Within the study of adsorption in HSE06+D4 (starting from r2SCAN's structures), Cu₇Pd₂₄InS₁₄(001) surface (Cm) is found to have a ΔE_H* (HSE06+D4) of -0.40 eV.